Simulation summary

Task: estimate the optB86b-vdW result for NaBi3S4 (C2/m, No. 12).
Answer: heat of formation -0.47 eV per atom

Q: What does r²SCAN give for a MgAlB4(11-24) slab (P6/mmm, No. 191)?
A: The electron work function is 4.02 eV.

Task: estimate the r²SCAN result for RuB (P-6m2, No. 187).
Answer: ratio of the two largest principal plasma energies (smaller/larger) 1, solar absorptance of a flat surface 48 %, daylight transmittance at a film thickness of 10 nm 31 %, LSPR quality factor −ε′/ε″ (λ = 633 nm) 0.00, reflectance R at λ = 633 nm 48 % and variation of reflectance R with polarisation at 633 nm 2 points

Q: What does r²SCAN give for a Fe3Pt(110) slab (Pm-3n, No. 223)?
A: The electron work function is 3.82 eV.